Calculated properties

compound, space group, case, method, result
TaWFe4, P-3m1, -, PBE, lattice constant a 4.734 Å; lattice constant c 7.807 Å
GeSbScSe2Te2, I-4m2, under uniaxial strain of -2.4% in the [001] direction, r²SCAN, lattice constant a 5.781 Å; lattice constant c 11.52 Å; density 5.629 g/cm³; mean distance to the nearest neighbour 2.790 Å; shortest distance from Se to its first shell of neighbours 2.726 Å; longest distance from Se to its first shell of neighbours 2.894 Å
CoPt2Rh, C2/m, under uniaxial strain of +1% in the [001] direction, PBEsol, lattice constant a 8.874 Å; lattice constant b 2.686 Å; lattice constant c 4.708 Å; density 16.61 g/cm³; mean distance to the nearest neighbour 2.657 Å; shortest distance from Pt to its first shell of neighbours 2.652 Å
AuCl4Ga, C2/m, at p = 1 GPa, PBE+D3(BJ), lattice constant a 11.39 Å; lattice constant b 3.529 Å; lattice constant c 6.819 Å; density 5.108 g/cm³; mean distance to the nearest neighbour 2.435 Å; shortest distance from Cl to its first shell of neighbours 2.331 Å
MoTaW, Fmm2, -1.5% (001) biaxial strain, PBE, lattice constant a 3.163 Å; lattice constant b 4.519 Å; lattice constant c 13.74 Å; density 15.58 g/cm³; mean distance to the nearest neighbour 2.739 Å; shortest distance from W to its first shell of neighbours 2.729 Å
C4Si3Ta, P3m1, under uniaxial strain of +1.5% in the [11-20] direction, r²SCAN, lattice constant a 3.143 Å; lattice constant c 21.10 Å; density 5.714 g/cm³; mean distance to the nearest neighbour 1.927 Å; shortest distance from Si to its first shell of neighbours 1.888 Å; longest distance from Si to its first shell of neighbours 1.926 Å
Br2FNa, P4/mmm, at p = 1 GPa, LDA, lattice constant a 3.433 Å; lattice constant c 7.158 Å; density 3.972 g/cm³; mean distance to the nearest neighbour 2.376 Å; shortest distance from Br to its first shell of neighbours 2.331 Å; longest distance from Br to its first shell of neighbours 2.414 Å
STe2Zr3, R32, -, PBE, lattice constant a 6.388 Å; lattice constant c 11.25 Å; density 7.031 g/cm³; mean distance to the nearest neighbour 2.810 Å; shortest distance from Zr to its first shell of neighbours 2.789 Å; longest distance from Zr to its first shell of neighbours 2.882 Å